First-principles data

Crystal; Symmetry; System; Functional; Result; measured
Cr2O3; R-3c; -; DFT-r2SCAN; calculated energy band gap 2.59 eV; band gap = 3.3 eV (mostly optical)
TiAl3-type Ga3Ta; -; +2% biaxial strain in the (001) plane, other dimensions held; DFT-PBE; "electronic density of states near the Fermi level (within about 0.2 eV) 0.235 states/eV per atom; E(ε) − E(0) 12.19 meV/atom; mean biaxial stress (tension positive) 5.599 GPa"; -
AgYGe; P-62m, #189; -; DFT-r2SCAN; volume per atom 20.7 A^3/atom; -
CoMnRuSi; F-43m, #216; -; DFT-PBEsol; volume per atom 11.7 A^3/atom; -